We ran r2SCAN on r2SCAN+rVV10 geometries on one He atom in Si-rich a-SiN:H with 13 at.% H (Si52N56H16 model) (most favorable site in one cell, center to nearest glass atom 2.52 Å before insertion, shortest contact after insertion 2.56 Å for He–H) (remark: not checked against measurements; the glass is a bond-switching model) and found that its E_sol (vs. free gas, < 0 if bound) is 0.03 eV.
We ran HSE06 on r2SCAN geometries on a Zn atom (bonded to 5 O at 1.98 to 2.17 Å) in amorphous In-Zn oxide (In:Zn = 1:1) (defect-free, quenched sample 6) (remark: such values missed their lab check; a learned potential made the glass) and found that its ⁶⁷Zn C_Q is 21.6 MHz.
When gaseous SiMe2(iBu) (name: isobutyldimethylsilicon) is calculated with binary-encounter-Bethe (BEB) theory on G0W0 levels//ωB97X-D3(BJ) (remark: not checked against measurements), the electron energy at the ionization cross section maximum is 68 eV.
We ran DD-PBE0 on HSE06 geometries on the Hf_Al–S_N pair in w-aluminium nitride (charge +1, spin 1/2, about Cs symmetry, nucleus: Al with 4 N at 1.86 to 1.96 Å, 2.83 Å from the atom with the most spin) and found that its aluminum-27 nuclear quadrupole coupling eQV_zz/h is -5.53 MHz and its Voronoi spin population of the atom is 0.018 electrons.
When P-site-doped InP (F-43m) with 3.1×10²⁰ N atoms per cm³ (1.56% of that sublattice) (periodic doping with neutral atoms, cell held at the pristine r2SCAN+rVV10 size and shape) is calculated with DFT (r2SCAN) (remark: not checked against measurements), the mean lattice strain Δa/a on cell relaxation is -0.241 %, the linear lattice strain per unit dopant concentration is -7.85 Å³ and the theoretical strain-induced band-gap shift (dopant lattice strain only) is 0.042 eV.
We ran hybrid DFT (HSE06) on the point defect Bi_Si in diamond cubic elemental silicon (space group #227) (charge 0, spin 1/2, about Td symmetry, nucleus: Si with 4 Si at 2.36 Å, 3.86 Å from the atom with the most spin, mean of 12 alike) (remark: the cell is far too small for this state; the isotropic part lacks core polarization) and found that its smallest-magnitude principal value of the ²⁹Si hyperfine tensor is 0.30 MHz, its ²⁹Si A-tensor principal component of second-largest magnitude is 0.36 MHz and its silicon-29 hyperfine interaction along the principal axis of strongest coupling is -1.43 MHz.
When the point defect Pd_Al in ordered In0.25Al0.75P (space group #215) (alloy with ordered site occupancies) is calculated with DFT (r2SCAN), the Bader charge of the Pd atom in charge state +2 is 0.02 e, the Bader charge of the Pd atom in charge state +1 is 0.01 e, the Bader charge of the Pd atom in charge state 0 is 0.01 e and the Bader charge of the Pd atom in charge state -2 is -0.10 e.
We ran ωB97M-V/SMD//B3LYP-D4 on the aqueous cleavage of the Ge-Ge bond of Ge(GeH3)(OH)2-GeH3 (a cluster model of germanium) by F⁻ (1 further explicit water, etchant at 1 mol/L, associative path) (remark: this method missed its lab check; with so few waters the barrier may be far off; ωB97M-V's barriers for Ge and SiGe are far above those from measured etch rates) and found that its electronic part (gas phase) of the Gibbs activation barrier at 25 °C is 66.7 kJ/mol, its continuum solvation contribution to the Gibbs energy of activation at 25 °C is 41.8 kJ/mol, its ΔZPE term of the free-energy barrier ΔG‡ at 25 °C is -22.0 kJ/mol, its thermal enthalpy component of the free energy barrier at 25 °C is 2.7 kJ/mol and its activation entropy term −TΔS‡ at 25 °C is -8.0 kJ/mol.
We ran DFT (r2SCAN) on Co diffusing by the vacancy mechanism in NiSi2 (nickel disilicide) (space group #225) (solute Co substituted for Si plus an Si vacancy as the starting pair, whose minimum-energy configuration has Co on the Ni site, rich conditions bounded by the pure elements or by vacancies forming spontaneously, ignoring competing phases) (remark: this method missed its lab check; an upper bound; diffusion in real samples may be far faster) and found that its Ni-rich activation energy for diffusion via equilibrium vacancies is 1.47 eV and its Si-rich activation energy for diffusion via equilibrium vacancies is 1.63 eV.
We ran rev-vdW-DF2 on Ti(CH3CH(CH3)O)2 adsorbed on Si/Ti-terminated C54-TiSi2(131) (axes a < b < c) and found that its q_ads (Bader) is 0.11 e, its adsorbate-induced work function change, one adsorbate per 1.11 nm² is -1.19 eV and its wavenumber of the stiffest harmonic adsorbate mode is 3021 cm-1.
We ran DFT (r2SCAN) on an O atom (bonded to 1 In, 2 Ga and 1 Zn; 3.10 Å from the defect) at interstitial H (charge -1; as a hydroxyl; nearest metals Ga at 2.6 Å, Ga at 2.6 Å, Ga at 2.8 Å, Ga at 3.4 Å and Zn at 3.4 Å) in amorphous In-Ga-Zn oxide (In:Ga:Zn = 2:3:1) (remark: not checked against measurements; a learned potential made the glass; it may ionize in a larger cell; metals trap two of the electrons, and in HSE06 such forms are almost never as stable as charge +1; without the cell's charged background, about 0.2 eV higher per unit of positive charge; with the core hole its sign may differ) and found that its initial-state O 1s binding energy relative to the average for oxygen in the defect-free film is 0.42 eV and its O 1s BE shift (initial state only, same atom, defective minus pristine) is 0.00 eV.
We ran r2SCAN+rVV10//rev-vdW-DF2 on HCOOH(a) → COOH(a) + H(a) on Ru(0001) precovered with 1.3 2,4-dimethylpentadienyl/nm² (1.59 nm² cell, dmpd: 2,4-dimethylpentadienyl) (remark: the same calculation in rev-vdW-DF2 missed its lab check on clean surfaces' barriers; the saddle has no imaginary mode on a rigid slab) and found that its activation energy from the adsorbed reactant is 0.16 eV and its reverse activation barrier from the separately adsorbed products is 1.14 eV.
We ran ωB97M-V/SMD//B3LYP-D4 on the third transition state in the aqueous cleavage of the Si-N bond of Si(NHSiH3)(NH2)2-NH2 (a cluster model of silicon nitride) by OH⁻ with N(CH3)4⁺ (3 further explicit waters, etchant at 1 mol/L, its parts already together, associative path; at this point: Si-N breaks) and found that its Si-N WBO (bond to leaving group) is 0.15, its partial charge on the central Si from IAO population analysis is 1.76 e and its leaving N atom charge (IAO) is -0.83 e.
When Cl_ads on the Se surface of free-standing monolayer 2H-WSSe (Janus) is calculated with dielectric-dependent range-separated hybrid r2SCAN (remark: such values missed their lab check), the (0/−) acceptor level above the valence band is 1.06 eV, the (0/−) acceptor level below the conduction band is 1.71 eV and the (0/-1) transition level referenced to vacuum is -5.06 eV.
When an F atom (bonded to C; one of 6 alike) of intact adsorbed hexafluoroacetylacetone (enol) on bare Ta(110) slab (surface coverage 0.81 nm⁻²) is calculated with RPBE ΔSCF on r2SCAN+rVV10 geometries (remark: its lab check passed, but had no case like this), the F 1s BE (vs. E_F, one-point calibration to experiment) is 687.65 eV.
When the reaction Ta-O + HBr → Ta-Br + H-O of one molecule with one Ta-O bond in a-Ta2O5 (for one 2.01 Å Ta–O bond chosen for its low-energy transition state, attacked Ta coordinated by 5 O, leaving O by 3 Ta, Ta–O–Ta angles 100° and 141° to that bond) is calculated with PBE0-D3(BJ) on r2SCAN+rVV10 geometries (remark: not checked against measurements; a learned potential made the glass; the search is unsure in glasses with a metal), the energy of the unreacted molecule adjacent to the bond vs. the isolated molecule and guest-free glass is 0.32 eV.
We ran TASK on a Si vacancy with added H near the interface of nitrided SiO2 on 4H-SiC(11-20) (2.2 Å into the 4H-SiC from interface 1) (remark: one site in one model; one charge is only metastable; the passivant doesn't stay bonded at the defect; the defect moves or rebonds away from this site; includes a wider rearrangement of the stack; its depth differs with its charge; a broken-symmetry spin state; the same calculation in HSE06 missed its lab check) and found that its Fermi level above the 4H-SiC VBM at which charge states +1 and 0 have equal formation energy is -0.31 eV.
We ran r2SCAN+rVV10 on the reaction Sn-O + NH3 → Sn-NH2 + H-O of one molecule with one Sn-O bond in amorphous ZnSnO3 (at one 1.96 Å bond picked for a low transition state, with the attacked Sn bonded to 5 O, and the leaving O to 1 Sn and 2 Zn at angles of 110° and 112° to the bond) (remark: a learned potential made the glass) and found that its theoretical zone-centre energy gap of the cell prior to the molecule's arrival is 1.22 eV and its theoretical zone-centre energy gap of the cell before the neighbouring molecule reacts is 1.28 eV.
We ran hybrid DFT (HSE06) on the point defect Gd_Be in wurtzite beryllium monoxide (Δμ_i = 0 for all elements, relative to the elemental phases) (remark: the guest's 4f shell is frozen; not checked against measurements) and found that its defect formation enthalpy with the Fermi energy at midgap is 4.46 eV, its stable charge state q at midgap E_F is 1 e, its defect formation energy of the +1 charge state for E_F at the valence band edge is -0.33 eV, its defect formation energy of the 0 charge state for E_F at the valence band edge is 7.27 eV, its defect formation energy of the -1 charge state for E_F at the valence band edge is 15.43 eV and its defect formation energy of the -2 charge state for E_F at the valence band edge is 23.92 eV.
We ran HSE06 (partly with r2SCAN force constants) + T-matrix and Boltzmann transport on the point defect Ni_i in α-aluminum(III) oxide (space group #167) (uncharged defects, concentration 1×10^20 cm^-3) (remark: the same calculation in r2SCAN missed its lab check) and found that its κ_L (⊥ c, 300 K) is 23.7 W/(m K) and its lattice thermal conductivity along the c axis at 300 K is 25.7 W/(m K).
When the Cd_Ga–Fe_Ga pair in wurtzite gallium mononitride (Q = -1, S = 5/2, point group ~Cs) is calculated with DD-PBE0 on HSE06 geometries, the summed spin population Σρ(Cd) is 0.01 electrons, the summed spin population Σρ(Fe) is 4.05 electrons, the summed spin population Σρ(Ga) is 0.12 electrons and the summed spin population Σρ(N) is 0.82 electrons.
We ran vdW-DF2 on O2 on the clean W-terminated WC(0001) surface (undissociated, 1.14 molecules/nm²) (remark: at best metastable, as a reacted form is lower in r2SCAN+rVV10) and found that its shortest interfacial O-W bond, adsorbate O to substrate W is 1.90 Å.
When an O atom (of a hydroxyl; neighbours Zn at 2.02 Å (which has 4 O), In at 2.18 Å (6 O), In at 2.37 Å (6 O); H at 0.992 Å; 0.99 Å from the defect) at interstitial H (charge +1; as a hydroxyl; nearest metals Zn at 2.4 Å, In at 2.6 Å, In at 2.7 Å, In at 3.0 Å and In at 3.1 Å) in In-Zn-O in the amorphous phase (In:Zn at. ratio 5:1) (1 eV line broadening, absolute energy scale set by the measured peak of ZnO) is calculated with LAK with a full core hole on r2SCAN geometries (remark: not checked against measurements; a learned potential made the glass), the cross section at the 1st of 2 maxima in the O K-edge NEXAFS spectrum is 0.86 Mb and the σ_peak (O K-edge, 2nd of 2 peaks) is 1.34 Mb.
When N at a vacancy trap on the Mo sublattice of MoP (molybdenum monophosphide) (space group #187) (N coordinated by 3 P and 1 Mo) is calculated with DFT (r2SCAN), the smallest ħω of the three localized N modes in a rigid host lattice is 61 meV, the ħω_2 of N in the frozen host (ω_1 ≤ ω_2 ≤ ω_3) is 70 meV and the vibrational quantum hν of N in a rigid host (stiffest of three modes) is 70 meV.
When heavily phosphorus-doped ZnTe (F-43m, 1.1×10²¹ dopant atoms/cm³ on 6.25% of the tellurium sites) (without spin-orbit coupling, r2SCAN+rVV10 cell size and shape kept as before doping, periodically spaced neutral dopants) is calculated with LAK on r2SCAN geometries (remark: not checked against measurements), the change in VBM energy due to doping, with the host atom cores as reference is 0.074 eV, the valence-band-edge spectral weight after doping is 97 %, the P contribution to the valence band maximum is 5.2 %, the energy shift of the bottom of the conduction band on doping, with the cores of the host atoms lined up is 0.017 eV, the retained spectral weight at the conduction band minimum (CBM) is 99 % and the P character of the CBM is 3.4 %.
When wz-AlN:Zn,Ti with 8.33% Zn and 8.33% Ti as percentages of all cation sites ((0001) film, ε_xx = ε_yy = +1%, single SQS cell (Al40Zn4Ti4N48), lowest unconstrained switching pathway found, 48 f.u. switched) is calculated with DFT (LDA) (remark: not checked against measurements), the switching barrier E_b is 77.9 meV per formula unit.
When the reaction Al(acac)I2* → Al(acac)I* + I* on Al/Cu-terminated η2-CuAl(001) (axes b < c < a) (acac: acetylacetonate) is calculated with harmonic transition-state theory on rev-vdW-DF2 (remark: this method missed its lab check on barriers), the log10(k_1/s⁻¹), forward step, T = 200 °C is 11.7, the log10(k_1/s⁻¹), forward step, T = 300 °C is 11.8, the log10(k_1/s⁻¹), forward step, T = 400 °C is 11.9, the lg(k_rev/s⁻¹) at 300 °C, site-normalised, unit coverages is 6.0 and the log10 of the reactive sticking coefficient at 300 °C is 0.0.
We ran r2SCAN+rVV10//rev-vdW-DF2 on Ni(dmap)2 adsorbed on Ni/Si-terminated NiSi(111) precovered with 1.3 dmap per nm² (1.54 nm² cell, dmap: 1-dimethylamino-2-propoxide) (remark: the same calculation in rev-vdW-DF2 missed its lab check on clean surfaces; an adsorbed state may be short-lived) and found that its change in adsorption energy relative to the clean surface (positive = weaker binding) is 0.57 eV.
When the surface reaction SiICH2CHCH2_ads → SiCH2CHCH2_ads + I_ads on CoSi2(110), Co/Si termination is calculated with r2SCAN+rVV10//rev-vdW-DF2 (remark: not checked against measurements; the surface itself rearranges), the reaction energy with each species adsorbed separately is -0.33 eV.
When a surface O atom (bonded to 3 Zr, and to Cl of the adsorbate; 0.5 Å below the adsorbate-free surface's top heavy atom) beside intact adsorbed ClF3 on pristine (-111) facet of m-ZrO2 (surface coverage 0.75 nm⁻²) is calculated with PBEsol ΔSCF on r2SCAN+rVV10 geometries (remark: its lab check passed, but had no case like this; at best metastable, as a reacted form is lower), the O 1s core ionization energy (relative to the vacuum level of the surface with no adsorbate, calibrated using one experimental peak) is 536.13 eV and the binding energy offset of the oxygen 1s photoemission peak from the substrate's own peak is 0.79 eV.
We ran DFT (r2SCAN) on one chlorine atom introduced into the amorphous Ta4N5 structure (in one cell, at the most stable site, with nearby atoms Ta 2.48, Ta 2.54, Ta 2.59, Ta 2.64, Ta 2.67, N 2.76, N 2.81 Å away) (remark: a most stable site has a host atom moved to another place, and a lower one may have been missed; a learned potential made the glass) and found that its lowest of the three Cl vibrational frequencies with host atoms fixed is 242 cm-1, its vibrational wavenumber of Cl in the frozen host (intermediate of three modes) is 269 cm-1 and its wavenumber of the highest of three localised chlorine modes in a rigid host is 336 cm-1.
When the SiHCl2–Cl bond-breaking step SiHCl3* → SiHCl2* + Cl* on Si-terminated NbSi2(10-12) with 7.8 CH3 nm⁻² preadsorbed (surface cell area 1.53 nm²) is calculated with harmonic transition-state theory on r2SCAN+rVV10//rev-vdW-DF2 (remark: the same calculation in rev-vdW-DF2 missed its lab check on clean surfaces' barriers; the barrier may be too high, as the path starts above the reactants' lowest state; the surface itself rearranges; the layer rearranges into a higher form than its reference, and a lower one may exist; may include a further rebuilding of the surface; the barrier may be too low, as DFT didn't follow the whole path), the log10 of the reactive uptake coefficient at 300 °C, excluding site blocking by the layer is -24.4.